DFT results

We ran GGA-PBEsol on a two-dimensional (2D) nanosheet of rhenium ditelluride (ReTe2) and found that its WF is 3.84 eV.
We ran PET-OMat-S (machine-learned potential) on Pt8In2Se (P4/mmm) and found that its lowest zone-centre optic mode frequency (negative when imaginary) is 39.82 cm-1.
When Ga2NP (No. 164) is calculated with rVV10, the lattice parameter along the a axis is 3.265 Å, the length of lattice vector c is 15.80 Å, the density is 4.199 g/cm³, the average nearest-neighbor distance ⟨d_NN⟩ is 2.160 Å, the d_min(N–first shell) is 1.885 Å and the longest center-to-vertex distance in the N coordination polyhedron is 1.885 Å.
We ran GGA-PBE on BaRuN2 (No. 160) and found that its N(E) within ~0.2 eV of E_F is 0.559 states/eV per atom and its mean magnitude of the group velocity on the Fermi surface is 2.638 10⁵ m/s.